Computed values

## AgInSn in P63mc
LDA results
cell volume per atom: 23 Å³/atom

## NaLiZrSe3 (sodium lithium zirconium selenide) in C2/m, +1.6% isotropic strain within the (001) plane
PBEsol results
cell volume per atom: 22 Å³/atom

## TiAuGa intermetallic in F-43m
PBEsol results
VRH shear modulus G: 50.08 GPa
Young's modulus (Voigt–Reuss–Hill average): 133.5 GPa
elastic constant C11: 173.1 GPa
elastic constant C12: 112.9 GPa
elastic constant C44: 70.46 GPa

## SbSeS in Cm
r2SCAN+D3(BJ) results
remark: doubtful: the cell and its end members may not have kept one structure
mixing energy relative to SbSe2 and SbS2 in the C2/m structure: 8.822 meV per atom

## FrInS2 (francium indium sulfide) in C2/c
MS1 results
cell volume per atom: 38 Å³/atom

## Cs2GaScO4 in P2/m
r2SCAN+D3(BJ) results
softest optical mode frequency at q = 0 (negative if unstable): 23.90 cm⁻¹
⟨ε∞⟩: 4.322
polarization-averaged long-wavelength refractive index: 2.079

## AlGa3P2Sb2 in Pm
PBEsol results
incompressibility: 66 GPa

## IrRhZnAl intermetallic in F-43m, ε_biax = -2.4% in the (110) plane, all other strains zero
SevenNet-l3i5 (machine-learned potential) results
energy difference ΔE with respect to the unstrained lattice: 24.27 meV per atom
mean in-plane stress (negative in compression): -12.71 GPa